DFT results

| Formula | Theory | Remark | Result |
|---|---|---|---|
| F-43m CdS(110) on I-42d CuGaTe2(110) | HSE06 | - | VBO (CdS − CuGaTe2) -1.71 eV |
| amorphous Y0.6Al0.4O1.5 on top of InGaAs2 | r2SCAN | a learned potential made the glass; this method failed its lab check | gate insulator density ρ_ins 4.285 g/cm^3; ε_∞ of the gate dielectric 3.353 |
| I4/mcm Mo5Si3(110) on Fm-3m Ni(110) | r2SCAN+rVV10 | - | W_sep 5.07 J m⁻²; closest atomic contact across the interface 2.19 Å; contact potential difference Φ(Mo5Si3) − Φ(Ni) 0.17 eV |
| amorphous Be0.6Si0.4O1.4 on top of GaN | r2SCAN | a learned potential made the glass | gate insulator density ρ_ins 2.275 g/cm^3; ε_∞ of the gate dielectric 2.336 |
| Fm-3m ScAs(100) on a Pnma YScO3(001) substrate | r2SCAN+rVV10 | this method failed a lab check: work of separation | W_sep 1.36 J m⁻² |
| amorphous La0.6Hf0.4O1.46N0.16 on 4H-SiC | r2SCAN with hybrid band edges | a learned potential made the glass | VBO (barrier for holes) 1.124 eV |
| MgTe/CdSe0.5Te0.5 heterostructure, (001) orientation, at the in-plane lattice constant of CdTe | HSE06+SOC | - | CBO (CdSe0.5Te0.5 − MgTe) -1.422 eV; VBO (MgTe − CdSe0.5Te0.5) -0.435 eV; computed E_g(MgTe) 2.935 eV; computed E_g(CdSe0.5Te0.5) 1.078 eV |
| P213 FeSi(110) on Cmc21 Rb2S3(100) | r2SCAN+rVV10 | - | W_sep 1.37 J m⁻²; closest atomic contact across the interface 2.18 Å; interface dipole 0.94 eV |